Calculated properties

* wurtzite AlN in P63mc, Y on Al's site next to a vacancy of N, in its lowest form at each charge: DD-r²SCAN (remark: the spin is unsure; not checked against measurements) minimum eigenvalue of the elastic dipole tensor P(q = -1), electron chemical potential at the VBM (positive for a defect that expands the host) 7.3 eV, intermediate principal value of the elastic dipole tensor (positive = expansive) for charge state -1, Fermi level at the VBM 19.0 eV, highest principal component of the elastic dipole tensor, P_max (charge state -1, Fermi level at the valence band maximum, positive for expansion of the host) 23.1 eV
* ferroelectric orthorhombic HfO2, tantalum incorporated on the hafnium sublattice next to silicon incorporated on the hafnium sublattice, lowest formation energy configuration for each q: DD-r²SCAN (remark: the supercell may bias an open shell's anisotropy; not checked against measurements) minimum eigenvalue of the elastic dipole tensor P(q = -2), electron chemical potential at the VBM (positive for a defect that expands the host) 3.4 eV, intermediate principal value of the elastic dipole tensor (positive = expansive) for charge state -2, Fermi level at the VBM 8.8 eV, highest principal component of the elastic dipole tensor, P_max (charge state -2, Fermi level at the valence band maximum, positive for expansion of the host) 16.3 eV
* wurtzite GaN in P63mc, Sn on Ga's site next to a vacancy of N, in its lowest form at each charge: r²SCAN (remark: not checked against measurements) minimum eigenvalue of the elastic dipole tensor P(q = +1), electron chemical potential at the VBM (positive for a defect that expands the host) 2.0 eV, intermediate principal value of the elastic dipole tensor (positive = expansive) for charge state +1, Fermi level at the VBM 5.4 eV, highest principal component of the elastic dipole tensor, P_max (charge state +1, Fermi level at the valence band maximum, positive for expansion of the host) 11.9 eV
* 4H-SiC, nitrogen interstitial defect next to titanium incorporated on the silicon sublattice, lowest formation energy configuration for each q: HSE06 (remark: not checked against measurements) minimum eigenvalue of the elastic dipole tensor P(q = -1), electron chemical potential at the VBM (positive for a defect that expands the host) 11.6 eV, intermediate principal value of the elastic dipole tensor (positive = expansive) for charge state -1, Fermi level at the VBM 18.6 eV, highest principal component of the elastic dipole tensor, P_max (charge state -1, Fermi level at the valence band maximum, positive for expansion of the host) 41.6 eV
* theta-Al2O3 in C2/m, Hf on Al's site next to N on O's site, in its lowest form at each charge: DD-r²SCAN (remark: not checked against measurements) minimum eigenvalue of the elastic dipole tensor P(q = -2), electron chemical potential at the VBM (positive for a defect that expands the host) 18.0 eV, intermediate principal value of the elastic dipole tensor (positive = expansive) for charge state -2, Fermi level at the VBM 22.1 eV, highest principal component of the elastic dipole tensor, P_max (charge state -2, Fermi level at the valence band maximum, positive for expansion of the host) 24.6 eV
* CaF2 in Fm-3m, La on Ca's site next to interstitial F, in its lowest form at each charge: r²SCAN (remark: the supercell may bias an open shell's anisotropy; not checked against measurements) minimum eigenvalue of the elastic dipole tensor P(q = +1), electron chemical potential at the VBM (positive for a defect that expands the host) 6.7 eV, intermediate principal value of the elastic dipole tensor (positive = expansive) for charge state +1, Fermi level at the VBM 9.8 eV, highest principal component of the elastic dipole tensor, P_max (charge state +1, Fermi level at the valence band maximum, positive for expansion of the host) 10.5 eV
* β-Ga2O3 in C2/m, monoclinic, iron incorporated on the gallium sublattice next to calcium incorporated on the gallium sublattice, lowest formation energy configuration for each q: DD-r²SCAN (remark: the supercell may bias an open shell's anisotropy; not checked against measurements) minimum eigenvalue of the elastic dipole tensor P(q = -1), electron chemical potential at the VBM (positive for a defect that expands the host) 15.6 eV, intermediate principal value of the elastic dipole tensor (positive = expansive) for charge state -1, Fermi level at the VBM 17.6 eV, highest principal component of the elastic dipole tensor, P_max (charge state -1, Fermi level at the valence band maximum, positive for expansion of the host) 20.7 eV
* wurtzite BeO in P63mc, interstitial Cr, in the lowest form on its migration path: r²SCAN (remark: the supercell may bias an open shell's anisotropy; not checked against measurements) lowest eigenvalue of the elastic dipole tensor in charge state 0 (positive for lattice expansion) 24.5 eV, intermediate eigenvalue of the elastic dipole tensor in charge state 0 (positive for lattice expansion) 24.5 eV, largest principal value of the elastic dipole tensor in charge state 0 (positive for lattice expansion) 40.0 eV
* zinc-blende GaP in F-43m, Si on Ga's site next to Si on Ga's site, in its lowest form at each charge: r²SCAN (remark: not checked against measurements) minimum eigenvalue of the elastic dipole tensor P(q = +1), electron chemical potential at the VBM (positive for a defect that expands the host) -7.7 eV, intermediate principal value of the elastic dipole tensor (positive = expansive) for charge state +1, Fermi level at the VBM -7.0 eV, highest principal component of the elastic dipole tensor, P_max (charge state +1, Fermi level at the valence band maximum, positive for expansion of the host) 5.8 eV
* rutile SnO2 in P4_2/mnm, tetragonal, vacancy on the tin sublattice next to germanium incorporated on the tin sublattice, minimum-energy geometry along the jump path: r²SCAN (remark: depends on the cell's size; a rival form or path lies close; not checked against measurements) minimum eigenvalue of the elastic dipole tensor P(q = -4), electron chemical potential at the VBM (positive for a defect that expands the host) 2.2 eV, intermediate principal value of the elastic dipole tensor (positive = expansive) for charge state -4, Fermi level at the VBM 2.2 eV, highest principal component of the elastic dipole tensor, P_max (charge state -4, Fermi level at the valence band maximum, positive for expansion of the host) 3.0 eV
* diamond (C), substitutional nitrogen dopant next to a substitutional aluminum dopant, lowest formation energy configuration for each q: r²SCAN lowest eigenvalue of the elastic dipole tensor in charge state 0 (positive for lattice expansion) 24.8 eV, intermediate eigenvalue of the elastic dipole tensor in charge state 0 (positive for lattice expansion) 27.8 eV, largest principal value of the elastic dipole tensor in charge state 0 (positive for lattice expansion) 27.8 eV
* HfZrO4 in Pc, monoclinic, titanium incorporated on the hafnium sublattice next to strontium incorporated on the hafnium sublattice, ordered alloy, lowest-energy configuration for each charge state: r²SCAN (remark: not checked against measurements) minimum eigenvalue of the elastic dipole tensor P(q = -2), electron chemical potential at the VBM (positive for a defect that expands the host) 11.0 eV, intermediate principal value of the elastic dipole tensor (positive = expansive) for charge state -2, Fermi level at the VBM 14.8 eV, highest principal component of the elastic dipole tensor, P_max (charge state -2, Fermi level at the valence band maximum, positive for expansion of the host) 23.2 eV
* α-quartz SiO2 in P3221, Zr on Si's site next to a vacancy of O, in its lowest form at each charge: DD-r²SCAN (remark: the supercell may bias an open shell's anisotropy; not checked against measurements) minimum eigenvalue of the elastic dipole tensor P(q = -1), electron chemical potential at the VBM (positive for a defect that expands the host) -0.8 eV, intermediate principal value of the elastic dipole tensor (positive = expansive) for charge state -1, Fermi level at the VBM 5.4 eV, highest principal component of the elastic dipole tensor, P_max (charge state -1, Fermi level at the valence band maximum, positive for expansion of the host) 8.1 eV
* MgO, gallium incorporated on the magnesium sublattice next to aluminum incorporated on the magnesium sublattice, lowest formation energy configuration for each q: HSE06 (remark: not checked against measurements) lowest eigenvalue of the elastic dipole tensor in charge state 0 (positive for lattice expansion) 7.7 eV, intermediate eigenvalue of the elastic dipole tensor in charge state 0 (positive for lattice expansion) 10.1 eV, largest principal value of the elastic dipole tensor in charge state 0 (positive for lattice expansion) 13.3 eV
* cubic Y2O3 in Ia-3, cubic, vacancy on the yttrium sublattice next to gallium incorporated on the yttrium sublattice, minimum-energy geometry along the jump path: PBEsol (remark: a rival form or path lies close; not checked against measurements) minimum eigenvalue of the elastic dipole tensor P(q = -3), electron chemical potential at the VBM (positive for a defect that expands the host) -2.5 eV, intermediate principal value of the elastic dipole tensor (positive = expansive) for charge state -3, Fermi level at the VBM 5.9 eV, highest principal component of the elastic dipole tensor, P_max (charge state -3, Fermi level at the valence band maximum, positive for expansion of the host) 15.6 eV
* GaAs, chromium incorporated on the gallium sublattice, lowest formation energy configuration for each q: DD-r²SCAN minimum eigenvalue of the elastic dipole tensor P(q = -1), electron chemical potential at the VBM (positive for a defect that expands the host) -1.7 eV, intermediate principal value of the elastic dipole tensor (positive = expansive) for charge state -1, Fermi level at the VBM 3.3 eV, highest principal component of the elastic dipole tensor, P_max (charge state -1, Fermi level at the valence band maximum, positive for expansion of the host) 3.3 eV
* diamond cubic Si in Fd-3m, Te on Si's site next to a vacancy of Si, in its lowest form at each charge: HSE06 (remark: the spin is unsure) lowest eigenvalue of the elastic dipole tensor in charge state 0 (positive for lattice expansion) -4.5 eV, intermediate eigenvalue of the elastic dipole tensor in charge state 0 (positive for lattice expansion) -4.5 eV, largest principal value of the elastic dipole tensor in charge state 0 (positive for lattice expansion) 1.5 eV
* monoclinic ZrO2 in P21/c, Ca on Zr's site next to Cl on O's site, in its lowest form at each charge: HSE06 (remark: not checked against measurements) minimum eigenvalue of the elastic dipole tensor P(q = -1), electron chemical potential at the VBM (positive for a defect that expands the host) 3.9 eV, intermediate principal value of the elastic dipole tensor (positive = expansive) for charge state -1, Fermi level at the VBM 16.0 eV, highest principal component of the elastic dipole tensor, P_max (charge state -1, Fermi level at the valence band maximum, positive for expansion of the host) 32.1 eV